First-principles data

Q: What does DFT-PBEsol give for KNaSbNbO6 (space group F-43m) (-1.5% biaxial strain in the (110) plane)?
A: The theoretical E_gap is 2.43 eV.

Task: estimate the DFT-HSE06 result for Sn3SiSe8 (space group Pmmm).
Answer: theoretical E_gap 0.00 eV

Q: What does TPSS give for SnGe₂O₆ (space group C2) (remark: doubtful)?
A: The orientationally averaged effective hole mass (harmonic average) is 5.620 m_e.

Task: estimate the DFT-r2SCAN result for In₄B₄As₃Sb₅ (space group Pmm2) (+0.75% [100] uniaxial strain).
Answer: mean atomic volume 23.9 Å³ per atom

Task: estimate the DFT-r2SCAN result for PbRb₂GeO₄ (space group C2) (remark: doubtful).
Answer: electron band mass 1.67 m_e

Task: estimate the DFT-r2SCAN result for ordered Ge₀.₂₅Si₀.₇₅ (space group Pmma).
Answer: theoretical E_gap 0.68 eV

Q: What does DFT (LDA) give for Cd3Zn3STe5 (space group Cm) (-1.5% biaxial strain in the (001) plane, other dimensions held)?
A: The electron band mass is 0.09 m_e.

Task: estimate the SevenNet-l3i5 (machine-learned potential) result for CrNaN₂ (space group I4̄2d).
Answer: mean atomic volume 13.5 Å³ per atom

Task: estimate the DFT-PBEsol result for ordered Mg₀.₅Zn₀.₅O (space group R3̄m) (-1.5% isotropic strain within the (0001) plane).
Answer: lowest zone-center optical phonon frequency (negative if imaginary) 170.6 1/cm and relative permittivity εr (electronic contribution, averaged over directions) 3.981

Task: estimate the DFT-r2SCAN result for cadmium telluride (CdTe) (space group P6₃/mmc).
Answer: DOS(EF) 0.172 states/eV per atom and mean Fermi velocity ⟨vF⟩ 3.707 10⁵ m/s

Task: estimate the MACE-MPA-0 (machine-learned potential) result for CuPt-type GaAs₀.₅Sb₀.₅ (+1.5% [0001] uniaxial strain).
Answer: strain energy Es 1.674 meV atom⁻¹ and uniaxial stress σ (positive in tension) 1.328 GPa

Q: What does DFT-PBEsol give for Ni₃Nb (space group I4/mmm) (under 6 GPa)?
A: The mean density of states in a window of roughly ±0.2 eV centred on EF is 0.403 states/eV per atom and the mean Fermi velocity ⟨vF⟩ is 4.153 10⁵ m/s.

Q: What does DFT-PBE give for ReMoS₂Te₂ (space group Imm2)?
A: The unit-cell edge length a is 7.066 Å, the b-axis length is 7.366 Å, the unit-cell parameter c is 10.33 Å, the density is 7.433 g cm⁻³, the mean distance to the closest neighbouring atom is 2.505 Å and the minimum first-shell coordination distance d_min of S is 2.352 Å.

Task: estimate the PET-OMat-S (machine-learned potential) result for PbGeSb2TeSe4 (space group Cm).
Answer: formation enthalpy -0.25 eV per atom

Q: What does HSE06@PBE give for PbZrO3 (space group P4mm) (-1% biaxial strain in the (001) plane)?
A: The theoretical E_gap is 3.16 eV.

Q: What does DFT (LDA) give for ReVTe₄ (space group P6̄m2) (under 0.5 GPa)?
A: The total magnetic moment per atom is 0.11 μB/atom.